Simulation summary

Calculations on cubic BiSr₂SbO₆ (space group Pn3̄) with r2SCAN yield a computed lowest direct bandgap of 3.15 eV and a computed E_gap with SO coupling of 2.09 eV. Calculations on orthorhombic Rh₂ScB₃ (space group Cmcm) with r2SCAN yield an interband contribution to ε_2 at 0.5 eV of 38, an interband contribution to ε_2 at 0.75 eV of 32, an interband contribution to ε_2 at 1 eV of 23, an interband contribution to ε_2 at 1.25 eV of 19, an interband contribution to ε_2 at 1.5 eV of 19 and an interband contribution to ε_2 at 2 eV of 21.